compound & symmetry & functional & average volume per atom [Å^3/atom] \\
\hline
Si$_{3}$Ge & Cc, #9 & DFT (PBE) & 19.3 \\
YInAl$_{4}$N$_{6}$ & Cm, #8 & r2SCAN meta-GGA & 12.1 \\
ScIn$_{3}$O$_{6}$ & R3, #146 & DFT (PBE) & 12.9 \\
Ga$_{4}$SbAs$_{3}$ & P$\bar{4}$3m, #215 & PET-OMat-S (machine-learned potential) & 25.3 \\
Co$_{2}$Pt$_{3}$CuAl$_{6}$ & Pmm2, #25 & DFT (PBEsol) & 13.1 \\
Pt2NiCuAl4 & Amm2 & DFT (PBE) & 13.8 \\
Ga3AlO6 & R3 & DFT (PBEsol) & 9.4 \\
BaSrTiSnO$_{6}$ & Pmmm, #47 & MACE-MPA-0 (machine-learned potential) & 13.4 \\
MgZnSnSiO$_{6}$ & R3, #146 & DFT (PBEsol) & 10.2 \\
SnSi$_{2}$Ge$_{3}$ & Imm2, #44 & SevenNet-0 (machine-learned potential) & 24.1 \\
GeGaSbTe$_{4}$ & R3m, #160 & rev-vdW-DF2 & 28.9 \\
Pt$_{3}$NiS$_{4}$ & Pmmm, #47 & DFT (PBE) & 18.3 \\